DFT results

We ran r2SCAN on Co at the Σ3 (112)[1-10] symmetric tilt grain boundary in fcc Ir (substituting on the most compressed Ir site, one solute atom per 0.72 nm²) (remark: this method missed its lab check) and found that its segregation energy relative to a substitutional site in bulk Ir (negative = favorable segregation) is 0.10 eV.
When Sn at the coincidence interface of Ir(111) with N-terminated TiN(111) (substituting on the most open Ir site, one solute atom per 1.02 nm², matched at 16:13 surface cells, rotated by 13.9°, TiN strained by 0.8% and 0.8%) is calculated with r2SCAN (remark: not checked against measurements; an idealized interface, with no sites tried inside the TiN), the segregation energy relative to a substitutional site in bulk Ir (negative = favorable segregation) is -0.89 eV.